Computed values

crystal & space group & functional & calculated band gap, with any spin-orbit shift, less the depth of the self-trapped electron's level [eV] \\
\hline
scandium tellurate & P321 & derived from HSE06, and from the study of self-trapping (r²SCAN, with the carrier's self-interaction removed), with any spin-orbit correction & 3.09 \\
LaTiF$_7$ & P2$_1$ & derived from HSE06, and from the study of self-trapping (r²SCAN, with the carrier's self-interaction removed), with any spin-orbit correction & 3.83 \\
NaSrPaZrO$_6$ & R3 & derived from HSE06, and from the study of self-trapping (r²SCAN, with the carrier's self-interaction removed), with any spin-orbit correction & 3.18 \\
Rb3Bi2(PO4)3 & C2/c & derived from HSE06, and from the study of self-trapping (r²SCAN, with the carrier's self-interaction removed), with any spin-orbit correction & 0.73 \\
SnMoO$_4$ & P2$_1$3 & derived from HSE06, and from the study of self-trapping (r²SCAN, with the carrier's self-interaction removed), with any spin-orbit correction & 2.03 \\
Ca$_3$MoO$_6$ & R$\bar{3}$ & derived from HSE06, and from the study of self-trapping (r²SCAN, with the carrier's self-interaction removed), with any spin-orbit correction & 2.56 \\
cubic Rb₂PaTaO₆ & Fm3̄m & derived from HSE06, and from the study of self-trapping (r²SCAN, with the carrier's self-interaction removed), with any spin-orbit correction & 2.84 \\
vanadyl arsenate & P4$_2$/mbc & derived from HSE06, and from the study of self-trapping (r²SCAN+rVV10, with the carrier's self-interaction removed), with any spin-orbit correction & 2.44 \\
low-temperature monoclinic bismuth phosphate & - & derived from HSE06, and from the study of self-trapping (r²SCAN, with the carrier's self-interaction removed), with any spin-orbit correction & 2.72 \\
Rb4NaSnWO3F9 & R3m & derived from HSE06, and from the study of self-trapping (r²SCAN, with the carrier's self-interaction removed), with any spin-orbit correction & 1.38 \\
Y$_2$MoO$_6$ & C2/c & derived from HSE06, and from the study of self-trapping (r²SCAN, with the carrier's self-interaction removed), with any spin-orbit correction & 1.75 \\
Cs4NaSnWO3F9 & R3m & derived from HSE06, and from the study of self-trapping (r²SCAN, with the carrier's self-interaction removed), with any spin-orbit correction & 1.43 \\
BiMg2VO6 & Pnma & derived from HSE06, and from the study of self-trapping (r²SCAN, with the carrier's self-interaction removed), with any spin-orbit correction & 2.49 \\